Simulation summary

We ran PBEsol on Pd substituting for Cd in CdAs2 in I4122 (1 in 16) and found that its substitutional energy is 0.7 eV.

We ran HSE06 on I substituting for Te in Sc2TeSe in R3m (1 in 7) and found that its substitutional energy is 1.4 eV.